DFT results

| Crystal | Symmetry | Theory | Result |
|---|---|---|---|
| monoclinic F8PdZn2 | C2/m | DFT-r2SCAN | hole mass mh at 4 degrees from [10−1] 2.8 m0; effective mass of holes in the b direction 4.6 m0; hole mass 20° off the ab-plane normal 5.2 m0 |
| triclinic O14P4Sn3 | P-1 | r2SCAN+rVV10 shifted to the HSE06 gap | energy at which direct absorption first reaches 1 per micrometre 4.84 eV; theoretical onset energy in excess of the band gap Eg 0.28 eV; energy at which direct absorption first reaches 10 per micrometre 5.66 eV; direct absorption coefficient at 589 nm 0.00 per μm; ideal solar cell efficiency η (thickness L = 0.5 μm, direct absorption) 0.0 % |